Computed values

[r2SCAN meta-GGA] HgTeS3 in P31, No. 144: theoretical density = 5.28 g/cc, cohesive energy Ec = 2.36 eV per atom
[r2SCAN+rVV10] GaMoTe2 in P-1, No. 2: theoretical density = 5.23 g/cc, energy above the convex hull of competing phases = 48 meV/atom, cohesive energy Ec = 3.81 eV per atom